First-principles data

We ran r2SCAN on ScBC (Immm) and found that its mean Bader basin volume (Sc) is 9.6 Å³, its mean Bader basin volume (B) is 6.7 Å³ and its mean Bader basin volume (C) is 10.8 Å³.
We ran r2SCAN on tetragonal MoV$_{8}$ (I4/mmm) and found that its mean Bader basin volume (V) is 13.0 Å³ and its mean Bader basin volume (Mo) is 18.8 Å³.
When orthorhombic PtRhHf$_{2}$ (Cmcm) is calculated with r2SCAN, the mean Bader basin volume (Hf) is 13.1 Å³, the mean Bader basin volume (Rh) is 20.8 Å³ and the mean Bader basin volume (Pt) is 25.6 Å³.
When monoclinic WO$_{9}$Se$_{3}$ (Cc) is calculated with r2SCAN+rVV10, the mean Bader basin volume (W) is 8.9 Å³, the mean Bader basin volume (Se) is 14.9 Å³ and the mean Bader basin volume (O) is 14.7 Å³.